We ran HSE06 on a Si dangling bond (backed by three C) with As in place of the Si near the interface of nitrided SiO2 on the polar faces of 4H-SiC (0.7 Å into the 4H-SiC from interface 1, the Si face, (0001), of 4H-SiC against nitrided SiO2) (remark: one site in one model; not checked against measurements) and found that its passivation reaction energy (negative if exothermic) exchanging atoms with grey As and Si (Fermi level at mid-gap of 4H-SiC) is 0.03 eV.